Calculated properties

otherwise H-terminated Ge(001)-(2×1), reaction SiH2Cl2(g) → SiH2Cl* + Cl* (dissociative adsorption; SiH2Cl goes to the Ge atom and Cl to the Sn atom) at the two atoms of one dimer (bare Ge and bare Sn), cell cross-section 2.56 nm² parallel to the surface by HSE06-D3(BJ)//r2SCAN+rVV10 with a ωB97M-V cluster correction (remark: not checked against measurements) => adsorption energy before reaction (negative if bound) -0.60 eV, reaction energy (from the separated reactants to the product) -1.56 eV
gas-phase reaction SnCl3(OiPr) → SnCl2(OiPr) + Cl by a collision-limit estimate on ωB97M-V//PBE0-D3(BJ) (remark: not checked against measurements) => log10 of an upper bound on the high-pressure rate constant in s⁻¹ (200 °C) -21.8, log10 of an upper bound on the high-pressure rate constant in s⁻¹ (300 °C) -15.0, log10 of an upper bound on the high-pressure rate constant in s⁻¹ (400 °C) -10.2
MoP in P-6m2, free-standing 0.84 nm thick (10-10) film, 6 atomic layers, unlike faces with the top one P-terminated, with 9.7 Cl atoms/nm² adsorbed in an ordered layer on the top face, 300 K, current along [1-210] by PBEsol + non-self-consistent spin-orbit coupling on rescaled r2SCAN geometries (remark: not checked against measurements; the adsorbed atoms are so close that they probably repel and overlap) => ballistic conductance per width 7.48 G₀/nm, ballistic conductance per cross-sectional area 0.695 ×10¹⁵ S/m², ratio to the bulk's ballistic conductance per area 1.11, ratio to the bulk's conductivity (at the same constant relaxation time) 0.675, ratio to the clean film's ballistic conductance (along the same crystal direction) 0.949
scandium trialuminide in Pm-3m, no. 221, random distribution of interstitial carbon, 5.8 defects per 100 lattice sites by PBEsol => density of states at the Fermi level 0.35 states/(eV atom)
amorphous In-Ga-Zn-O (In:Ga:Zn = 3:1:1), O atom (neighbours Zn at 1.93 Å (which has 4 O), In at 2.04 Å (4 O), In at 2.21 Å (5 O), In at 2.30 Å (5 O); 2.46 Å from the defect) at an O vacancy (charge +1; the missing O was bonded to 2 In and 1 Ga; nearest metals In at 1.7 Å, Ga at 2.0 Å, In at 2.3 Å, In at 3.0 Å and In at 3.4 Å) by HSE06 on r2SCAN geometries (remark: a learned potential made the glass; it may ionize in a larger cell; this form is never the stable one in HSE06) => net s spin on the atom (in its PAW sphere) 0.010 electrons, net p spin on the atom (in its PAW sphere) 0.093 electrons
TiCl⁺ + Br + 2e⁻ channel in electron ionization of gaseous TiClBr by r2SCAN-D4//ωB97X-D3(BJ) (remark: not checked against measurements) => thermochemical threshold energy at 0 K 11.54 eV
the gas-phase dissociation ZrCl3(OEt) → ZrCl3 + OEt by B2GP-PLYP-D3(BJ)//ωB97X-D3(BJ) (remark: not checked against measurements; a structure keeps a stray imaginary mode) => bond dissociation energy at 0 K 5.14 eV
bare a-InGaZnO4, Cl atom (bonded to Zn, and to Zn of the surface) of intact adsorbed ZnCl2, adsorbed at a surface density of 0.86 × 10¹⁴ per cm² by r2SCAN ΔSCF on r2SCAN+rVV10 geometries (remark: its lab check passed, but had no case like this; one small patch, and a learned potential made the glass) => core-level Cl 2p3/2 binding energy (from the vacuum level of the adsorbate-free surface, calibrated to one measured line) 205.11 eV
tantalum adatom on graphene by r2SCAN+rVV10 => distance to the nearest C atom (at the easiest hop's saddle) 2.27 Å, height above the clean surface's outermost atom (at the easiest hop's saddle) 2.10 Å, Bader charge (at the easiest hop's saddle) 0.65 e, magnitude of its Hirshfeld spin moment (at the easiest hop's saddle) 3.58 μB
aqueous cleavage of the Si-N bond of Si(NHSiH3)3-NH2 (a cluster model of silicon nitride) by water (helped by NH4⁺), with 3 extra explicit water molecules and 1 M etchant, via an associative route by LC-ωPBE-D3(BJ)/SMD//B3LYP-D4 (remark: this method missed its lab check; the vibrations don't confirm a saddle; ωB97M-V's Si-N barriers are far below those from measured etch rates) => Gibbs energy barrier at 25 °C (largest rise from the reactants or any minimum reached first) 55.5 kJ/mol, log10 of the Eyring rate per bond in s⁻¹ (25 °C, 1 mol/L of etchant) 3.1
bare Cu(111) substrate, ordered monolayer of the carboxylic acid C13H23F3O2 (R-COOH → RCOO* + ½ H2, R = 12,12,12-trifluorododecyl), surface density 3.04 molecules per nm², 1 in each cell by rev-vdW-DF2 (remark: this kind of calculation missed its lab check) => monolayer thickness (from the uncoated surface's top atom to the molecules', not counting H) 12.1 Å
gaseous OsMe⁺, quintet, cation of: methylosmium by ωB97X-D3(BJ) => Hirshfeld charge on the Os atom 0.84 e, Hirshfeld charge on the methyl ligand 0.16 e, Hirshfeld spin population on the Os atom 3.83, Hirshfeld spin population on the methyl ligand 0.17
bilayer-stepped 4H-SiC(0001), otherwise H-saturated, reaction F* + H* → HF(g) (recombinative desorption) at an atom of a step's edge and a top atom bonded to it (C-F and Si-H), cell cross-section 2.62 nm² parallel to the surface by RPBE//r2SCAN+rVV10 (remark: not checked against measurements) => reaction energy (to the separated products) 0.95 eV, reaction energy (to the adsorbed products, before desorption) 0.58 eV, desorption energy of the gaseous product 0.37 eV
clean tungsten (110) surface, (cyclopentadienyl)tris(dimethylamido)hafnium adsorbed on a full inhibitor layer of butylamine (bound by BuNH2 → C4H10N* + ½ H2; 6.1 per nm²), less one molecule per cell,, 1.48 nm² slab cell, gas phase at 10 Pa by transition-state theory on r2SCAN+rVV10 (remark: not checked against measurements; with estimated vibrations) => log10 of the equilibrium fractional coverage by the intact molecule, ignoring reactions (250 °C) -9.0
vanadium trialuminide in I4/mmm, no. 139, (001) surface plane, outer planes as cut: Al2/AlV/Al2/AlV at depths of 0.0/2.1/4.1/6.2 Å, axes: 3.8 × 3.8 × 8.3 Å by rev-vdW-DF2 (remark: not checked against measurements) => work function 4.38 eV
Ti(NH2)Br adsorbate on the N/Ti-terminated TiN(100) facet by rev-vdW-DF2 => N-H bond length within the adsorbate 1.02 Å